[r2SCAN+rVV10] Nd1 Sb1 Te1 (P4/nmm): ε″ (interband, 3 eV) = 11, ε″ (interband, 5 eV) = 13
[DFT-r2SCAN] Ag5 Ga2 Sn1 (Immm): ε″ (interband, 3 eV) = 7.5, ε″ (interband, 5 eV) = 3.8
[DFT-r2SCAN] Sc2 Se4 Y1 (Cmcm): ε″ (interband, 3 eV) = 3.7, ε″ (interband, 5 eV) = 9.1
[DFT-r2SCAN] Mg1 Sc1 Zr2 (P4/mmm): ε″ (interband, 0.5 eV) = 70, ε″ (interband, 0.75 eV) = 34, ε″ (interband, 1 eV) = 26, ε″ (interband, 1.25 eV) = 27, ε″ (interband, 1.5 eV) = 29, ε″ (interband, 2 eV) = 24
[DFT-r2SCAN] Ir3 La2 Rh1 Si4 (P-4m2): ε″ (interband, 0.5 eV) = 37, ε″ (interband, 0.75 eV) = 32, ε″ (interband, 1 eV) = 45, ε″ (interband, 1.25 eV) = 33, ε″ (interband, 1.5 eV) = 28, ε″ (interband, 2 eV) = 15
[DFT-r2SCAN] Cu5 Ge1 Pd6 (Cmmm): ε″ (interband, 0.5 eV) = 52, ε″ (interband, 0.75 eV) = 44, ε″ (interband, 1 eV) = 38, ε″ (interband, 1.25 eV) = 35, ε″ (interband, 1.5 eV) = 28, ε″ (interband, 2 eV) = 17
[DFT-r2SCAN] Au5 Mg4 Sn1 (P4/mmm): ε″ (interband, 0.5 eV) = 101, ε″ (interband, 0.75 eV) = 81, ε″ (interband, 1 eV) = 54, ε″ (interband, 1.25 eV) = 50, ε″ (interband, 1.5 eV) = 41, ε″ (interband, 2 eV) = 16
[DFT-r2SCAN] La12 Mg1 Ni6 (Im-3): ε″ (interband, 3 eV) = 12, ε″ (interband, 5 eV) = 4.6